At the vdW-DF2 level, ethanethiol adsorbed on clean Ni(100) (intact molecule, surface coverage 1.04 nm^-2) (remark: the same calculation in r2SCAN+rVV10 missed its lab check; at best metastable, as a reacted form is lower in r2SCAN+rVV10) shows an adsorption energy E_ads (negative = exothermic) of -0.92 eV.
At the optB88-vdW//rev-vdW-DF2 level, Ru(chd)(CO)3 adsorbed on Ru(10-15) precovered with 5.9 CO per nm² (1.69 nm² cell, chd: 1,3-cyclohexadiene) (remark: the same calculation in rev-vdW-DF2 missed its lab check on clean surfaces) shows an E_ads (negative if bound) of -3.78 eV.
At the ωB97M-V//r2SCAN+rVV10 level, CO2 adsorption on fluorinated rutile-phase SnO2(110) (4.7 F_t and 4.7 F_br per nm²) (intact molecule, surface coverage 0.78 nm^-2) (remark: not checked against measurements; depends on the slab's thickness) shows an adsorption energy E_ads (negative = exothermic) of -0.33 eV.
At the rev-vdW-DF2 level, CH3OH adsorbed on Mo(110) precovered with 6.2 O per nm² (1.12 nm² cell) (remark: this method missed its lab check on clean surfaces) shows an E_ads (negative if bound) of -0.91 eV and a coverage-induced change in adsorption energy from the clean surface (positive if weaker) of -0.07 eV.
At the r2SCAN+rVV10 level, CO adsorbed on a bare TiC(100) slab (intact molecule, surface coverage 0.82 nm^-2) (remark: this method missed its lab check) shows an adsorption energy E_ads (negative = exothermic) of -1.66 eV.
According to r2SCAN+rVV10//rev-vdW-DF2, cyclo[CH2CH2CH2CH2CHCH] adsorbed on Si/Ti-terminated Ti5Si3(0001) (remark: the same calculation in rev-vdW-DF2 missed its lab check; run without spin, with rev-vdW-DF2's change with spin added; the program warned about an electronic state) has an E_ads (negative if bound) of -1.98 eV and a formation energy referenced to gas-phase CH4 and H2 of 3.93 eV.
At the r2SCAN+rVV10 level, hexafluoroacetylacetone (enol) adsorbed on Si(111), with one Cl on each top Si atom (intact molecule, surface coverage 0.87 nm^-2) (remark: not checked against measurements) shows an adsorption energy E_ads (negative = exothermic) of -0.43 eV.
At the RPBE-D3//r2SCAN+rVV10 level, SiHCl3 adsorbed on a bare GaN(10-10) slab (intact molecule, surface coverage 1.01 nm^-2) (remark: not checked against measurements; at best metastable, as a reacted form is lower in r2SCAN+rVV10) shows an adsorption energy E_ads (negative = exothermic) of -0.58 eV.
According to ωB97M-V//r2SCAN+rVV10, NH2 adsorbed on amorphous Si3N4 with 4.3 F and 4.3 NH per nm² (coverage 0.86 per nm², intact) (remark: not checked against measurements; one small patch, and a learned potential made the glass; the surface is metastable, as it has a lower form; a bond of the surface opens) has an adsorption energy E_ads (negative = exothermic) of -1.52 eV.
At the optB88-vdW//rev-vdW-DF2 level, NO on CH2CHCH2/Rh(111) at a precoverage of 3.0 CH2CHCH2/nm² (in-plane cell area 1.01 nm²) (remark: the same calculation in rev-vdW-DF2 missed its lab check on clean surfaces) shows an E_ads (negative if bound) of -2.68 eV and a coverage-induced change in adsorption energy from the clean surface (positive if weaker) of -0.08 eV.
According to RPBE//rev-vdW-DF2, AlI3 on Me-amd-precovered Al/Ni-terminated NiAl(110) (3.0 Me-amd/nm²) (1.64 nm² cell, Me-amd: N,N'-dimethylacetamidinate) (remark: the same calculation in rev-vdW-DF2 missed its lab check on clean surfaces; a pose with a barely broken bond is lower; an adsorbed state may be short-lived; it may split as it lands) has an E_ads (negative if bound) of 0.13 eV.
At the optB88-vdW//rev-vdW-DF2 level, SiH3CH3 on Si-terminated tetragonal MoSi2(112) with 1.8 C6H6 nm⁻² preadsorbed (in-plane cell area 1.65 nm²) (remark: the same calculation in rev-vdW-DF2 missed its lab check on clean surfaces) shows an E_ads (negative if bound) of -0.52 eV.
At the RPBE//rev-vdW-DF2 level, Ru(acac)2(CO)2 adsorbed on Ru/Si-terminated CsCl-type RuSi(110) (acac: acetylacetonate) (remark: the same calculation in rev-vdW-DF2 missed its lab check) shows an E_ads (negative if bound) of 1.85 eV.
At the rev-vdW-DF2 level, H2O adsorbed on Al/Cu-terminated η2-CuAl(001) (axes b < c < a) (remark: this method missed its lab check) shows an E_ads (negative if bound) of -0.76 eV.
At the r2SCAN+rVV10//rev-vdW-DF2 level, SiH3Cl adsorbed on the N(CH3)2-precovered, Si-terminated C54-TiSi2(111) surface (3.7 N(CH3)2/nm²) (in-plane cell area 1.36 nm²) (remark: the same calculation in rev-vdW-DF2 missed its lab check on clean surfaces; an adsorbed state may be short-lived; it may split as it lands) shows an E_ads (negative if bound) of -0.31 eV.
At the rev-vdW-DF2 level, atomic I adsorbed on Ni/Si-terminated NiSi(111) precovered with 1.9 Me-amd per nm² (1.54 nm² cell, Me-amd: N,N'-dimethylacetamidinate) (remark: this method missed its lab check on clean surfaces; the layer rearranges into a higher form than its reference, and a lower one may exist; the search may have missed a lower arrangement of the layer) shows an E_ads (negative if bound) of -2.81 eV.